DFT results

compound	symmetry	method	result
AuGe12Si16P3	P1	DFT (r2SCAN)	electron effective mass along [011] 0.15 mₑ; me* at 29° from [11−1] 0.71 mₑ; me* at 13° from [1−11] 1.1 mₑ
Cs3HIF	P21/m	r2SCAN+rVV10	effective electron mass in the b direction 0.81 mₑ; me* at 4° from [101] 0.90 mₑ; me* at 7° from [10−1] 4.8 mₑ
AlAsO₄	Cmmm, #65	DFT (r2SCAN)	electron effective mass along c 0.28 mₑ; electron effective mass along the a axis 0.30 mₑ; effective electron mass in the b direction 0.55 mₑ
KTl2SbCl6	R3	r2SCAN+rVV10	in-plane (ab) electron effective mass 1.9 mₑ; electron effective mass along c 1.0 mₑ
Ti(SO₄)₂·2H₂O	P2₁/c, #14	r2SCAN+rVV10	effective mass mn* for electrons 4° away from the c axis 4.6 mₑ; effective electron mass in the b direction 14 mₑ; effective mass of conduction electrons along a direction inclined 4° to the reciprocal lattice vector a* 39 mₑ
CH₆BeCl₃P	Pc, #7	r2SCAN+rVV10	electron effective mass along the a axis 0.68 mₑ; effective electron mass in the b direction 0.96 mₑ; me* (⊥ ab) 1.4 mₑ
ThGeO4	I41/a	DFT (r2SCAN)	in-plane (ab) electron effective mass 0.79 mₑ; electron effective mass along c 0.69 mₑ
Cd4Se3S	Pmn21	r2SCAN+rVV10	electron effective mass along c 0.11 mₑ; electron effective mass along the a axis 0.12 mₑ; effective electron mass in the b direction 0.12 mₑ